Task: estimate the r²SCAN result for In₄HfMg₂ (Cmmm).
Answer: ⟨V_Bader⟩(Mg) 8.4 Å3, ⟨V_Bader⟩(Hf) 20.0 Å3 and ⟨V_Bader⟩(In) 32.8 Å3

Q: What does r²SCAN+rVV10 give for ScCdRbSe₃ (P2₁/m)?
A: The ⟨V_Bader⟩(Rb) is 28.4 Å3, the ⟨V_Bader⟩(Cd) is 19.3 Å3, the ⟨V_Bader⟩(Sc) is 11.2 Å3 and the ⟨V_Bader⟩(Se) is 36.3 Å3.

Task: estimate the r²SCAN result for CuVTi₂ (P4/mmm).
Answer: ⟨V_Bader⟩(Ti) 12.1 Å3, ⟨V_Bader⟩(V) 17.8 Å3 and ⟨V_Bader⟩(Cu) 18.5 Å3

Q: What does r²SCAN give for TlNaRb₂F₆ (C2/m)?
A: The ⟨V_Bader⟩(Rb) is 25.5 Å3, the ⟨V_Bader⟩(Na) is 7.6 Å3, the ⟨V_Bader⟩(Tl) is 14.4 Å3 and the ⟨V_Bader⟩(F) is 16.2 Å3.

Q: What does r²SCAN give for Ca₃Si₂As₄ (C2/c)?
A: The ⟨V_Bader⟩(Ca) is 14.6 Å3, the ⟨V_Bader⟩(Si) is 14.0 Å3 and the ⟨V_Bader⟩(As) is 36.2 Å3.

Task: estimate the r²SCAN+U+rVV10 result for Mo3SeCl7 (Cm).
Answer: ⟨V_Bader⟩(Mo) 13.8 Å3, ⟨V_Bader⟩(Se) 27.7 Å3 and ⟨V_Bader⟩(Cl) 26.4 Å3

Q: What does r²SCAN give for Rb₃Fr₂AtO₆ (C2/m)?
A: The ⟨V_Bader⟩(Fr) is 37.2 Å3, the ⟨V_Bader⟩(Rb) is 26.1 Å3, the ⟨V_Bader⟩(At) is 11.8 Å3 and the ⟨V_Bader⟩(O) is 16.9 Å3.

Task: estimate the r²SCAN result for Zn₂Ir (P4/mmm).
Answer: ⟨V_Bader⟩(Ir) 21.1 Å3 and ⟨V_Bader⟩(Zn) 14.5 Å3

Task: estimate the r²SCAN+U result for CoMg₃₀BaO₃₂ (P4/mmm).
Answer: ⟨V_Bader⟩(Ba) 18.1 Å3, ⟨V_Bader⟩(Mg) 4.6 Å3, ⟨V_Bader⟩(Co) 8.8 Å3 and ⟨V_Bader⟩(O) 14.4 Å3

Q: What does r²SCAN give for NpCeNa₂S₄ (P2/m)?
A: The ⟨V_Bader⟩(Na) is 9.7 Å3, the ⟨V_Bader⟩(Ce) is 20.3 Å3, the ⟨V_Bader⟩(Np) is 21.1 Å3 and the ⟨V_Bader⟩(S) is 33.8 Å3.

Q: What does r²SCAN give for K2S3O6 (Pnma)?
A: The ⟨V_Bader⟩(K) is 20.1 Å3, the ⟨V_Bader⟩(S) is 12.7 Å3 and the ⟨V_Bader⟩(O) is 18.4 Å3.

Q: What does r²SCAN+rVV10 give for C18H8N4Se2Te2 (P-1)?
A: The ⟨V_Bader⟩(C) is 10.3 Å3, the ⟨V_Bader⟩(H) is 5.9 Å3, the ⟨V_Bader⟩(N) is 21.5 Å3, the ⟨V_Bader⟩(Te) is 32.8 Å3 and the ⟨V_Bader⟩(Se) is 28.8 Å3.